Computed values

Hf8C3N4 in C2/m was studied in rev-vdW-DF2, where its DOS within ~0.4 eV of EF equals 0.242 states/eV per atom.

the trigonal Sc2HfIr2(11-20) surface in P-3m1 (8.9 Å film) was studied in vdW-DF3-opt2, where its work function φ equals 4.04 eV.

Within HSE06, the tetragonal BaCu2P2(101) surface in I4/mmm (11.3 Å film) is found to have a calculated E_gap of 0.00 eV.

the trigonal Au6GeBi2(0001) surface in P-3m1 (17.4 Å film) was studied in r2SCAN (remark: doubtful: it includes the strain energy of another functional's geometry), where its surface energy γ equals 0.65 J/m2.

the orthorhombic La5CoAu2(010) surface in Pbam (12.4 Å film) was studied in HSEsol (remark: doubtful: it includes the strain energy of another functional's geometry), where its surface energy γ equals 0.82 J/m2.

triclinic Rh2Cu5 in P-1 was studied in PBEsol, where its DOS within ~0.4 eV of EF equals 0.982 states/eV per atom.

Within vdW-DF-C09, the monoclinic MnCO3(010) surface in P2/c (14.3 Å film) (remark: not the ground state; doubtful: it includes the strain energy of another functional's geometry) is found to have a surface energy γ of 1.11 J/m2.

Within r2SCAN, the tetragonal CaSc4Zn5(110) surface in P4/mmm (7.1 Å film) is found to have a surface energy γ of 1.25 J/m2.